- ScV(PO4)2 in C2/m, at 300 K: r2SCAN+U lattice thermal conductivity 12 W/(m K), isotopically pure lattice thermal conductivity 12 W/(m K), lattice thermal conductivity in 100 nm grains 8.1 W/(m K), lattice thermal diffusivity 5.2 mm²/s, isochoric heat capacity 2.37 MJ/(m³ K), heat capacity weighted anharmonic linewidth percent of frequency 1.3
- MnCN<sub>2</sub> in R-3m, No. 166, temperature: 300 K: r²SCAN lattice thermal conductivity (a) 8.4 W/(m K), lattice thermal conductivity (b) 8.4 W/(m K), lattice thermal conductivity (c) 12 W/(m K)
- L10 MnPt, temperature: 600 K: r²SCAN (remark: metallic, and in good metals electrons carry most of the heat; by PBEsol, their part is 67 W/(m K) at 300 K; the lattice part leaves out scattering by electrons, so may be too high) lattice thermal conductivity 5.1 W/(m K), isotopically pure lattice thermal conductivity 5.1 W/(m K), lattice thermal conductivity in 100 nm grains 3.8 W/(m K), lattice thermal diffusivity 1.8 mm²/s, isochoric heat capacity 2.78 MJ/(m³ K), heat capacity weighted anharmonic linewidth percent of frequency 2.2
- Ag<sub>2</sub>Al<sub>2</sub>Te<sub>3</sub>S in C2, No. 5, temperature: 300 K: r2SCAN+rVV10 lattice thermal conductivity 0.94 W/(m K), isotopically pure lattice thermal conductivity 0.95 W/(m K), lattice thermal conductivity in 100 nm grains 0.68 W/(m K), lattice thermal diffusivity 0.68 mm²/s, isochoric heat capacity 1.39 MJ/(m³ K), heat capacity weighted anharmonic linewidth percent of frequency 3.2
- SrCaMgP2 in Cmc21, at 600 K: r2SCAN+rVV10 lattice thermal conductivity (a) 2.3 W/(m K), lattice thermal conductivity (b) 1.3 W/(m K), lattice thermal conductivity (c) 1.7 W/(m K)
- NiIn2GeO6 in R3, at 300 K: r2SCAN+U lattice thermal conductivity (a) 11 W/(m K), lattice thermal conductivity (b) 11 W/(m K), lattice thermal conductivity (c) 10 W/(m K)
- CaTi<sub>4</sub>O<sub>9</sub> in P4/n, No. 85, temperature: 300 K: r²SCAN lattice thermal conductivity (a) 6.2 W/(m K), lattice thermal conductivity (b) 6.2 W/(m K), lattice thermal conductivity (c) 4.1 W/(m K)
- MgMnHfSe4 in Imma, at 300 K: r²SCAN lattice thermal conductivity 2.1 W/(m K), isotopically pure lattice thermal conductivity 2.1 W/(m K), lattice thermal conductivity in 100 nm grains 1.4 W/(m K), lattice thermal diffusivity 1.3 mm²/s, isochoric heat capacity 1.60 MJ/(m³ K), heat capacity weighted anharmonic linewidth percent of frequency 3.7
- YSc2AlS6 in R3, at 600 K: r²SCAN lattice thermal conductivity (a) 1.8 W/(m K), lattice thermal conductivity (b) 1.8 W/(m K), lattice thermal conductivity (c) 2.0 W/(m K)
- MgCdO2 in R-3m, at 300 K: r²SCAN lattice thermal conductivity (a) 9.1 W/(m K), lattice thermal conductivity (b) 9.1 W/(m K), lattice thermal conductivity (c) 8.1 W/(m K)
- marcasite-type RuP2 in Pnnm, at 300 K: r²SCAN lattice thermal conductivity 40 W/(m K), isotopically pure lattice thermal conductivity 44 W/(m K), lattice thermal conductivity in 100 nm grains 21 W/(m K), lattice thermal diffusivity 17 mm²/s, isochoric heat capacity 2.35 MJ/(m³ K), heat capacity weighted anharmonic linewidth percent of frequency 0.37
- Ba<sub>3</sub>SrMg<sub>4</sub>F<sub>16</sub> in Cm, No. 8, temperature: 300 K: r²SCAN lattice thermal conductivity (a) 1.1 W/(m K), lattice thermal conductivity (b) 1.4 W/(m K), lattice thermal conductivity (c) 1.3 W/(m K)